DFT results

| compound | symmetry | case | functional | remark | result |
|---|---|---|---|---|---|
| MgAl2Se4 | R-3m | reaction: release_Se | the RPA on a reaction (on r²SCAN's orbitals) | - | energy to give off solid Se by the RPA 1.81 eV per Se atom |
| LuReN3 | Pnma | - | r²SCAN | - | volume 11.2 Å³ per atom |
| Ti3MnC4 | Cmmm | - | r²SCAN | - | largest atomic moment 2.38 μB; magnetisation 0.00 T; size of the spin polarisation at Fermi level 0.00 %; lead of parallel spins over the best other order -26 meV per magnetic atom |
| Ti(CO3)2 (titanium(IV) carbonate) | P63/mmc | - | r²SCAN+rVV10 | - | density 2.52 g/cm³; energy above competing phases 206 meV/atom; cohesive energy 6.00 eV/atom |
| K2ZnH2O | Cmcm | - | HSE06 | - | computed band gap 4.02 eV |
| BiNi3O6 | P212121 | - | r²SCAN+U+rVV10 | the magnetic order is undecided | largest atomic moment 1.66 μB; magnetisation 0.04 T; size of the spin polarisation at Fermi level 32 %; lead of parallel spins over the best other order -5 meV per magnetic atom |
| NaCdBi | Pnma | - | r²SCAN+rVV10 | - | density 6.78 g/cm³; energy above competing phases 14 meV/atom; cohesive energy 1.99 eV/atom; states at Fermi level 0.03 per eV per atom |
| HgZnS2 | I-42d | - | r²SCAN+rVV10 | - | bulk modulus 71 GPa |
| CuF (copper monofluoride) | P3121 | - | r²SCAN | - | volume 13.2 Å³ per atom |
| Sm2MoMn3Ge4 | P-4m2 | - | r²SCAN | 4f moments left out | magnetic moment 0.20 μB per atom |
| Ca2CoPd2Si | C2/m | (310)-oriented surface, spin-unpolarized | PBEsol | - | surface energy 1.20 J/m² |
| TaO2(NO3) | P21/c | - | r²SCAN+rVV10 | - | formation energy -1.67 eV per atom |
| ScNi4Al3 | R-3m | - | r²SCAN | - | formation energy -0.62 eV per atom |
| NaAtF6 | R-3 | - | r²SCAN | - | volume 16.4 Å³ per atom |
| Sr2TaP2 | Pmmn | - | PET-MAD, harmonic, on a structure that the potential relaxed and DFT didn't | - | lowest optical phonon at Γ (negative if imaginary) by a learned potential 38 cm⁻¹; highest phonon at Γ without the LO shift by a learned potential 310 cm⁻¹; lowest phonon among the waves that double the cell (negative if imaginary) by a learned potential 19 cm⁻¹; most imaginary phonon (negative, or 0 if there is none) by a learned potential 0 cm⁻¹; top of the phonon spectrum by a learned potential 312 cm⁻¹; mean phonon frequency by a learned potential 165 cm⁻¹ |
| BeSn2N2 | Pmc21 | - | r²SCAN+rVV10 | - | magnetic moment 0.00 μB per atom |
| Cu3TaO4 | C2/c | - | r²SCAN | - | computed least direct gap 0.83 eV |
| Y2ZrBi2Se | P63/mmc | (21-30)-oriented surface | r²SCAN | - | work function 3.68 eV |
| MnCo | Pm-3m | - | r²SCAN | - | largest atomic moment 3.02 μB; magnetisation 2.05 T; size of the spin polarisation at Fermi level 85 %; lead of parallel spins over the best other order 47.8 meV per magnetic atom |
| CoNi2P2 | P-3m1 | - | the learned potential PET-OMATPES, at its own relaxed structure and not DFT's | - | volume in a learned potential, at its own relaxed structure 12.74 Å³ per atom; formation energy in a learned potential, at its own relaxed structures -0.382 eV per atom; energy above rivals in a learned potential, at its own relaxed structures 129 meV per atom |
| YbS2 | Pa-3 | - | r²SCAN | - | magnetic moment 0.00 μB per atom |
| K18VAs5S24 | P-4 | (103)-oriented surface | r²SCAN | may be polar | surface energy 0.39 J/m² |
| Na2CoSn5 | C2 | - | r²SCAN | - | formation energy 0.00 eV per atom |
| Y2ZnRuO6 | P21/m | - | HSE06 | the magnetic order is undecided | largest atomic moment 1.17 μB; magnetisation 0.19 T; lead of parallel spins over the best other order 0.0 meV per magnetic atom |
| SrLuMgZr2N5 | R3m | - | r²SCAN | - | formation energy -1.65 eV per atom |
| NiIn2GeO6 | R3 | - | r²SCAN+U | - | largest atomic moment 1.70 μB; magnetisation 0.00 T; lead of parallel spins over the best other order -2 meV per magnetic atom |
| MgTi3Se6 | P-31m | - | r²SCAN+rVV10 | the magnetic order is undecided | largest atomic moment 0.58 μB; magnetisation 0.11 T; size of the spin polarisation at Fermi level 86 %; lead of parallel spins over the best other order 1.3 meV per magnetic atom |
| Cu6Sn | R-3 | - | r²SCAN | - | volume 12.9 Å³ per atom |
| YScFe2CoIr | Cm | compare: mixture | LDA | - | volume in LDA 14.32 Å³ per atom; formation energy in LDA -0.389 eV per atom; largest moment on an atom in LDA 1.59 μB |
| Nb2FeCo | R-3m | - | r²SCAN | the magnetic order is undecided | magnetic moment 0.03 μB per atom |
| Hf25Te52 | R-3 | - | rev-vdW-DF2 | - | magnetic moment 0.00 μB per atom |
| Ti7FeC6N2 | Fm-3m | - | r²SCAN | - | magnetic moment 0.00 μB per atom |